crystal & symmetry & system & theory & remark & surface energy γ [J/m^2] \\
\hline
Nb$_6$CP$_2$(110) surface & C2/m, No. 12 & 6.3 Å thick film & r²SCAN & - & 2.67 \\
Ba$_5$Sr$_4$(100) surface & I4/mmm, No. 139 & 14.3 Å thick film & vdW-DF-cx & doubtful: it includes the strain energy of another functional's geometry & 0.70 \\
Pt$_5$AgZn$_6$(010) surface & Cmmm, No. 65 & 18.0 Å thick film & HSE & doubtful: it includes the strain energy of another functional's geometry & 1.61 \\
CoNiSi2 & P21 & (001) surface, 8.8 Å film & vdW-DF2 & doubtful: it includes the strain energy of another functional's geometry & 0.65 \\
Cu2HfSSe2 & C2/m & (001) surface, 6.6 Å film & HSE & - & 0.30 \\
MgCuP(110) surface & F$\bar{4}$3m, No. 216 & 6.1 Å thick film & PET-OMat-S (machine-learned potential) & - & 0.75 \\
lanthanum antimonide (LaSb) & P4/mmm, No. 123 & (110) facet, 11.7 Å thick film & GGA-PBEsol & - & 0.75 \\
MnFe$_3$Co$_2$(010) surface & Cmmm, No. 65 & 11.9 Å thick film & GGA-PBEsol & - & 2.79 \\